DFT results

| crystal | symmetry | case | method | mean distance to the nearest neighbour [Å] | distance between the film's outermost nuclei [Å] | shortest distance between two atoms [Å] |
|---|---|---|---|---|---|---|
| B2 CoFe | Pm-3m | (110) surface, 10.0 Å film | DFT (PBE) | 2.420 | 8.087 | 2.358 |
| (100)-oriented ZnSiO3 surface | #12 | 5.9 Å thick layer | DFT (PBE) | 1.730 | 5.922 | 1.647 |